First-principles data

* hydroxylated α-cristobalite SiO<sub>2</sub>(101) (single silanols, 4.9 OH/nm²), band of the O-H stretch of weakly hydrogen-bonded OH bonded to Si (the higher in wavenumber of 2 such; 2 modes per cell) at the reacting site before the step O-HfCl3* + N2H4 → O-HfCl2(NHNH2)* + HCl (earlier: HfCl4 binds at O-H and loses Cl as HCl), cell covering 1.6 square nanometres: DFT-PBEsol (remark: not checked against measurements; rough, from few k-points) IR intensity per cell summed over both in-plane directions 650 km/mol
* amorphous Si<sub>2</sub>N<sub>2</sub>O with 1.7 NH<sub>2</sub>/nm², 3.4 OH/nm² and 3.4 NH/nm², band of the O-H stretch of hydrogen-bonded OH bonded to Si (mixed with the N-H stretch of hydrogen-bonded NH bonded to two Si; the lower in wavenumber of 2 such; one mode per cell), cell covering 1.2 square nanometres: DFT-PBEsol (remark: not checked against measurements; one small patch, and a learned potential made the glass) integrated IR absorption intensity per cell, polarised along the surface normal 33 km/mol
* (2×1)-reconstructed Si(100) surface with each dimer atom capped by a single H, band of the Si-H stretch of SiH bonded to three Si (one mode per cell) at the reacting site after the step Si-H* + HfCp(NMe2)3 → Si-Hf(C5H5)(NMe2)2* + HNMe2, cell covering 1.2 square nanometres: DFT-PBEsol (remark: not checked against measurements; the product may have lower forms) integrated IR absorption intensity per cell, polarised along the surface normal 11 km/mol
* β-Si3N4(0001) with 6.0 NH2 and 6.0 NH per nm², band of the scissor of NH2 bonded to Si (2 modes per cell) at the reacting site before the step N-H* + SiH3(NiPr2) → N-SiH3* + HNiPr2, 1.5 nm² cell: rev-vdW-DF2 (remark: not checked against measurements) integrated IR absorption intensity per cell, polarised along the surface normal 57 km/mol